Simulation summary

Task: estimate the r²SCAN+rVV10 and r²SCAN result for CuGa5Te8 [C2] (remark: signs depend on the cell's orientation).
Answer: e34 coefficient 0.02 C m⁻² and e36 coefficient 0.03 C m⁻²

Q: What does r²SCAN+U and HSE06 give for Gd<sub>5</sub>Mo<sub>2</sub>O<sub>12</sub> [P1]?
A: The strongest IR peak position is 284 cm-1, the integrated IR intensity (strongest peak) is 2737 km/mol, the sum of IR intensities is 18026 km/mol and the max. polar LO freq. is 768 cm-1.

Task: estimate the r2SCAN meta-GGA result for ZnTeF<sub>6</sub> [R-3].
Answer: static dielectric constant κ 12.0

Q: What does r²SCAN+U give for mikasaite (Fe<sub>2</sub>(SO<sub>4</sub>)<sub>3</sub>)?
A: The one-dimensional rms displacement of Fe atoms at 0 K is 0.041 angstrom, the one-dimensional rms displacement of S atoms at 0 K is 0.041 angstrom and the one-dimensional rms displacement of O atoms at 0 K is 0.063 angstrom.

Task: estimate the r2SCAN meta-GGA result for CaAg2F8 [I422].
Answer: elastic constant C<sub>11</sub> 49.9 GPa, elastic constant C<sub>12</sub> 33.3 GPa, elastic constant C<sub>13</sub> 28.0 GPa, elastic constant C<sub>33</sub> 77.2 GPa, elastic constant C<sub>44</sub> 20.0 GPa and elastic constant C<sub>66</sub> 24.6 GPa

Q: What does r²SCAN+rVV10 give for RbAuS [Cmcm]?
A: The centroid of the Rb-projected phonon DOS is 74 cm-1, the centroid of the Au-projected phonon DOS is 75 cm-1 and the centroid of the S-projected phonon DOS is 246 cm-1.

Q: What does HSE06+SOC give for conduction electrons in Ba<sub>3</sub>In(BO<sub>3</sub>)<sub>3</sub> [R-3]?
A: The thermopower S with 1e+18 carriers/cm³ at 900 K is -575 μV K⁻¹, the thermopower S with 1e+19 carriers/cm³ at 900 K is -378 μV K⁻¹, the thermopower S with 1e+20 carriers/cm³ at 900 K is -189 μV K⁻¹ and the thermopower S with 1e+21 carriers/cm³ at 900 K is -31 μV K⁻¹.

Task: estimate the r2SCAN meta-GGA result for NaHSeO<sub>4</sub> [P2<sub>1</sub>/c].
Answer: Frohlich constant for electrons 2.95, electron polaron binding energy 152 meV, electron-polaron mass m<sub>pol</sub> 1.2 m_0, hole Fröhlich coupling constant 12.1 and average longitudinal optical (LO) phonon energy 49 meV